DFT results

r2SCAN+rVV10 gives h-BN-like ZnO with 25% Ca substitution on the cation sublattice, layers constrained to be planar (clamped to the wurtzite phase's (0001) plane at +1% biaxial strain, one quasi-random Zn36Ca12O48 cell) an effective coordination number (ECN) of Zn of 3.4, an average bond length l_av of Zn of 1.943 Å, an effective coordination number (ECN) of Ca of 4.6, an average bond length l_av of Ca of 2.213 Å, an effective coordination number (ECN) of O of 3.4 and an average bond length l_av of O of 1.988 Å.